Q: What does N12 give for the (001) surface of tetragonal gadolinium niobate (film thickness 11.0 Å)?
A: The magnetic moment is 1.17 μB/atom.

Q: What does r²SCAN give for cubic YSc3Al4 [Im-3m]?
A: The density is 3.393 g/cm³, the mean distance to the nearest neighbour is 2.976 Å, the lattice constant a is 6.873 Å, the mean distance from Y to its 8 nearest neighbours is 2.976 Å and the mean distance from Sc to its 8 nearest neighbours is 2.976 Å.

Task: estimate the PBEsol result for the (11-20) surface of trigonal CrTiHfN3 [P3m1] (film thickness 6.1 Å) (remark: not the ground state).
Answer: work function 3.53 eV

Task: estimate the PBEsol+DMFT result for P_S (next to 2 Cr) in orthorhombic LaCrS3 [Pnma] (substituted fraction x = 1/24).
Answer: largest lasting moment of a d shell in the paramagnet 3.176 μB and largest instantaneous moment of a d shell 3.385 μB

Q: What does PET-OMat-S (machine-learned potential) give for neutral V_Al (site 8 of 9) in monoclinic Pt4NiCuAl9 [Cm] (45-atom simulation cell, with respect to the elemental phases)?
A: The formation energy is 2.02 eV.

Q: What does HSE06 give for the (110) surface of tetragonal Co3Pt4Cu [P4/mmm] (film thickness 9.5 Å) (remark: doubtful: the cells may be in different spin or electronic states, so their differences needn't come from the stated change)?
A: The work function is 4.81 eV.

Task: estimate the TM result for the (001) surface of orthorhombic YbPtGe [Pnma] (film thickness 3.7 Å) (remark: doubtful: it includes the strain energy of another functional's geometry).
Answer: surface energy 1.41 J/m2

Task: estimate the HSE06 result for the (10-10) surface of hexagonal Ca3AuSn3Ge2 [P-62m] (film thickness 13.0 Å).
Answer: density of states within about 0.2 eV of the Fermi level 0.269 states/eV per atom

Task: estimate the HSE06 result for tetragonal Hf2WSi2 [P4/mbm].
Answer: elastic constant C33 283.6 GPa, elastic constant C44 156.8 GPa, Poisson's ratio (Hill average) 0.241, longitudinal speed of sound in a polycrystal 5.435 km/s, transverse speed of sound in a polycrystal 3.173 km/s and elastic Debye temperature 411.4 K

Q: What does MACE-MPA-0 (machine-learned potential) give for a neutral B vacancy in Hf3BSe3 [P21/m] (28-atom cell, from the pure elements)?
A: The formation energy is 2.44 eV.

Q: What does PBEsol give for monoclinic IrCo2 [C2/m]?
A: The volume is 11.7 Å³/atom.

Q: What does WC give for cubic La2AuGe [Fm-3m]?
A: The computed band gap is 0.00 eV.

Task: estimate the PET-OMat-S (machine-learned potential) result for orthorhombic Sc2ZrCoCu2Al3 [Amm2].
Answer: volume 16.5 Å³/atom

Q: What does LDA give for tetragonal MgAlFe2Ni4C2 [I4/mmm]?
A: The density of states within about 0.4 eV of the Fermi level is 0.581 states/eV per atom.

Q: What does PET-OMat-S (machine-learned potential) give for orthorhombic Ni5SnAs2 [Immm]?
A: The lowest optical phonon at the zone centre (negative if imaginary) is 84.76 cm⁻¹.

Q: What does LC-ωPBE give for Mg_Al (site 1 of 2) in monoclinic In2Al3N5 [C2] (substituted fraction x = 1/9)?
A: The net spin moment of the cell is 1 μB and the largest spin moment on one atom is 0.377 μB.

Task: estimate the r²SCAN+SOC result for Mg substituting for Ir in NbIr3 [Pm-3m] (1 in 24) (remark: doubtful: it includes the strain energy of another functional's geometry).
Answer: substitution energy 1.19 eV

Task: estimate the WC result for Re_Mg in wurtzite magnesium telluride [P6_3mc] (substituted fraction x = 1/24) (remark: doubtful: it includes the strain energy of another functional's geometry).
Answer: substitution energy 6.43 eV

Q: What does r²SCAN give for monoclinic SbAs3Se8 [Cm] (remark: doubtful: it includes the strain energy of another functional's geometry)?
A: The formation energy is -0.10 eV/atom.

Task: estimate the HSE06 result for triclinic Rh8PbGe5Si2 [P1] (mid pair) (remark: doubtful: it includes the strain energy of another functional's geometry).
Answer: interaction energy of the pair (negative for attraction) 0.126 eV

Task: estimate the LDA result for γ-titanium aluminide.
Answer: density of states within about 0.4 eV of the Fermi level 0.919 states/eV per atom

Task: estimate the PBEsol result for In_Ge (site 3 of 3) in tetragonal Ge5Si3 [P-4m2] (substituted fraction x = 1/20).
Answer: computed gap between filled and empty levels 0.000 eV

Q: What does PBEsol+SOC give for neutral V_O in PbFCl-type cerium oxychloride (24-atom supercell)?
A: The net spin moment of the cell is 7.533 μB, the largest spin moment on one atom is 0.885 μB and the largest orbital moment on one atom, in size is 1.104 μB.

Task: estimate the mBEEF result for monoclinic In5Ga2As3Sb4 [Cm].
Answer: computed gap between filled and empty levels 0.000 eV

Q: What does HSE06 give for the (110) surface of cubic Cs2SiH6 [Fm-3m] (film thickness 11.8 Å)?
A: The computed band gap is 3.29 eV.

Task: estimate the LDA result for the (110) surface of monoclinic Ti8C3N2 [C2/m] (film thickness 15.4 Å).
Answer: density of states within about 0.2 eV of the Fermi level 0.745 states/eV per atom

Task: estimate the HSE06 result for the (010) surface of Sn2Si3C4Ge [Imm2] (6.9 Å film).
Answer: computed band gap 0.00 eV

Task: estimate the PBEsol result for neutral V_O in cubic CaNi3O4 [Pm-3n] (32-atom simulation cell, with respect to the elemental phases).
Answer: formation energy 4.01 eV

Q: What does SG4 give for trigonal Ga7AlN6P2 [P3m1]?
A: The density of states within about 0.4 eV of the Fermi level is 0.065 states/eV per atom.

Task: estimate the HSE06 result for the (001) surface of orthorhombic CaNbO3 [Pnma] (film thickness 8.2 Å) (remark: doubtful: it includes the strain energy of another functional's geometry).
Answer: surface energy 1.24 J/m2

Task: estimate the r²SCAN+D3(BJ) result for As_Te in hexagonal In2TeSe [P-6m2] (doped with 25% arsenic) (remark: doubtful).
Answer: net spin moment of the cell 0.143 μB and largest spin moment on one atom 0.049 μB

Q: What does r²SCAN+D3(BJ) give for monoclinic KSnFI2 [P2_1/m]?
A: The lattice constant a is 8.265 Å, the lattice constant b is 4.487 Å and the lattice constant c is 9.170 Å.